Simulation summary

r²SCAN run on non-crystalline InGaZnO4 formed by cooling at 3 kelvin per picosecond, Zn atom (with a share of the trapped electrons; neighbours O at 1.97, 2.04 and 2.12 Å; nearest metal Ga at 2.55 Å; 1.8 Å from the defect) at an O vacancy (charge 0; the missing O was bonded to 2 Ga and 2 Zn; nearest metals Ga at 1.5 Å, Zn at 1.8 Å, Zn at 1.9 Å, Ga at 2.4 Å and Zn at 3.5 Å) (remark: a learned potential made the glass) finished: gain of s electrons in the atom's sphere (relative to the same atom without the defect) = 0.05
transition-state theory on HSE06-D3(BJ)//r2SCAN+rVV10 run on a-SiO2 slab with 4.1 surface OH per nm², reaction EtSH → SEt* + H* (by S-H scission, opening one of the surface's Si-O bonds; EtSH = ethanethiol), cell footprint 1.45 nm², gas pressure set to 10 Pa (remark: r2SCAN+rVV10 missed its lab check on sticking probabilities; a lower path may exist; one patch of a glass that a learned potential made; the slab has a lower form; with estimated vibrations) finished: log10 of the rate constant of the reaction from the adsorbed state in s⁻¹ (250 °C) = -6.4